| compound | case | theory | remark | net spin on the atom (in its Voronoi cell) [electrons] |
|---|---|---|---|---|
| ferroelectric orthorhombic HfO2 | substitutional Al on the Hf site neighboring substitutional Al on the Hf site, charge -1, spin 1/2, about C1 symmetry, nucleus: Hf with 7 O at 2.05 to 2.31 Å, 3.56 Å from the atom with the most spin | HSE06 | this charge is never the stable one; the electron may be partly the host's own | 0.000 |